First-principles data

* ordered W₀.₅Mo₀.₅Se₂, 2D sheet, on the lattice of WMoS4: DFT (PBE) directional harmonic mean hole mass ⟨1/mh*⟩⁻¹ 0.635 mₑ
* LaYAl2O6 [Imm2], +5.4% shear strain between [001] and [100]: DFT (PBEsol) directional harmonic mean hole mass ⟨1/mh*⟩⁻¹ 1.565 mₑ, energy relative to the unstrained structure 8.975 meV per atom, shear stress component 5.044 GPa
* tetragonal lutetium orthotantalate [P-4m2]: DFT (PBE) directional harmonic mean hole mass ⟨1/mh*⟩⁻¹ 1.454 mₑ
* monoclinic LiAg₃Cl₄ [C2/m]: DFT (PBE) (remark: doubtful) directional harmonic mean hole mass ⟨1/mh*⟩⁻¹ 0.991 mₑ
* tetragonal lead zirconate titanate 50/50 [P4/mmm]: DFT (PBEsol) directional harmonic mean hole mass ⟨1/mh*⟩⁻¹ 0.424 mₑ
* ZrGeSi2O8 [Pm]: DFT (PBE) directional harmonic mean hole mass ⟨1/mh*⟩⁻¹ 1.721 mₑ
* monoclinic ordered Si₂.₅Ge₀.₅N₄ [Pm]: DFT (r2SCAN) directional harmonic mean hole mass ⟨1/mh*⟩⁻¹ 1.075 mₑ
* orthorhombic lithium indate [Cmmm]: DFT (PBE) directional harmonic mean hole mass ⟨1/mh*⟩⁻¹ 1.067 mₑ, GH 18.28 GPa, polycrystalline Young's modulus (Hill) 50.40 GPa
* Mg2CdZnO4 [Pm], +3.38% shear strain between [001] and [010]: AM05 (remark: doubtful) directional harmonic mean hole mass ⟨1/mh*⟩⁻¹ 0.723 mₑ
* tetragonal magnesium metagermanate [P4mm]: mBJ (remark: doubtful) directional harmonic mean hole mass ⟨1/mh*⟩⁻¹ 1.293 mₑ
* tetragonal Sr₂TiSnO₆ [P4mm]: DFT (PBE) directional harmonic mean hole mass ⟨1/mh*⟩⁻¹ 1.108 mₑ
* MnZnBr4 [P2/m]: rev-vdW-DF2 (remark: doubtful) directional harmonic mean hole mass ⟨1/mh*⟩⁻¹ 1.152 mₑ
* demicheleite-(I) (BiSI) [Pnma], -1.5% uniaxial strain along [100]: rev-vdW-DF2 (remark: doubtful) directional harmonic mean hole mass ⟨1/mh*⟩⁻¹ 1.093 mₑ
* theta-aluminium oxide, +1.6% uniaxial strain along [010], other dimensions held: DFT (LDA) directional harmonic mean hole mass ⟨1/mh*⟩⁻¹ 4.342 mₑ, energy relative to the unstrained structure 2.747 meV per atom, σ_uniaxial (tensile > 0) 6.342 GPa
* monoclinic GaAl₂P₃ [Cc], +3.6% biaxial strain in the (010) plane, other dimensions held: DFT (LDA) directional harmonic mean hole mass ⟨1/mh*⟩⁻¹ 0.262 mₑ
* trigonal ordered Cs₀.₅Li₁.₅S [P-3m1], +2% biaxial strain in the (0001) plane: PW91 directional harmonic mean hole mass ⟨1/mh*⟩⁻¹ 2.938 mₑ
* wurtzite aluminum monophosphide, -3.6% biaxial strain in the (11-20) plane: DFT (r2SCAN) (remark: doubtful) directional harmonic mean hole mass ⟨1/mh*⟩⁻¹ 0.592 mₑ
* ordered AlSe₀.₅S₀.₅, 2D sheet, +2% biaxial strain in its plane: optB88-vdW directional harmonic mean hole mass ⟨1/mh*⟩⁻¹ 2.658 mₑ, energy relative to the unstrained structure 7.122 meV per atom, avg. in-plane σ2D (tension > 0) 1.804 N/m
* monoclinic SiPSe₃ [P2₁/c]: DFT (PBEsol) directional harmonic mean hole mass ⟨1/mh*⟩⁻¹ 1.424 mₑ
* hexagonal AlB₃N₄ [P-6m2]: DFT (r2SCAN) (remark: doubtful) directional harmonic mean hole mass ⟨1/mh*⟩⁻¹ 1.242 mₑ
* 6H-zinc monoselenide, +1.5% uniaxial strain along [1-100]: RPBE directional harmonic mean hole mass ⟨1/mh*⟩⁻¹ 0.267 mₑ; vs lab value: unstrained ZnSe (phase not stated): hole mass 0.6 m_e (300 K, zincblende and wurtzite not distinguished)
* tetragonal KLi₂CuO₂ [I4mm]: AM05 (remark: doubtful) directional harmonic mean hole mass ⟨1/mh*⟩⁻¹ 2.250 mₑ
* Cd4GeSiO8 [P3m1]: DFT (PBEsol) directional harmonic mean hole mass ⟨1/mh*⟩⁻¹ 1.385 mₑ, GH 27.65 GPa, polycrystalline Young's modulus (Hill) 76.41 GPa, C11 119.0 GPa, C12 90.02 GPa
* monoclinic Hf₂ZrTiO₈ [Cm]: GLLB-SC (remark: doubtful) directional harmonic mean hole mass ⟨1/mh*⟩⁻¹ 3.741 mₑ